[DFT (PBEsol)] Ti2SiGeTe2 (#115): mass density = 6.679 g/cc, mean nearest-neighbour distance = 2.682 Å, mean Ge–neighbor distance (8 nearest neighbors) = 2.626 Å, mean Si–neighbor distance (8 nearest neighbors) = 2.626 Å
[HSE06+D3(BJ)] 4Hb-tantalum disulfide (#194), biaxial ε∥ = +0.5%, (0001) plane: calculated band-gap energy = 0.00 eV
[WC] CrB-type vanadium monoboride (#63): lowest optical phonon frequency at Γ (imaginary shown as negative) = 289.5 cm^-1
[HSE06 hybrid DFT] LaScNb2O8 (I-4): calculated minimum direct band gap = 5.237 eV